| Formula | Functional | Change in zero-point vibrational energy (ZPVE) upon adsorption [eV] | sum of net atomic Bader charges over the adsorbate [e] | Work-function difference between the surface with and without the adsorbate, one adsorbate per 1.2 nm² [eV] | Largest harmonic frequency of the adsorbed species [cm-1] |
|---|---|---|---|---|---|
| MoOF adsorbed on the Mo (111) facet | rev-vdW-DF2 | 0.04 | -1.13 | 0.15 | 538 |